Task: estimate the r2SCAN+rVV10 result for brucite Mg(OH)2 (P-3m1).
Answer: net magnetization 0.00 μ_B/atom

Q: What does r²SCAN give for the (0001) surface plane of hexagonal ScNi3Cu2 (P63mc) (slab: large)?
A: The ΔE_H* (r2SCAN) is -0.94 eV, the ΔE_N* (r2SCAN) is -1.00 eV and the r2SCAN-calculated ΔΔE_ads(H − N) is 0.05 eV.

Q: What does derived from a search for surface states (r2SCAN) give for tetragonal CuAlSi2P4 (I-4) (remark: may differ on a face or cut of like energy)?
A: The semi-local surface gap normalised to the bulk value, E_g,surf/E_g,bulk is 22 %.

Q: What does r2SCAN+rVV10 give for rhombohedral Ge3Te4 (R-3m)?
A: The layer exfoliation energy is 23.5 meV/Å^2 and the E_exf (no vdW term) is 6.9 meV/Å^2.